Compound & Space group & Functional & Nearest neighbours (H–O) [Å] & Nearest neighbours (H–N) [Å] & Nearest neighbours (C–H) [Å] & Nearest neighbours (C–N) [Å] & Nearest neighbours (H–Br) [Å] \\
\hline
C10H14BrN3O2 & Cc & r2SCAN+rVV10 & 0.97 & 1.04 & 1.08 & 1.33 & 2.30 \\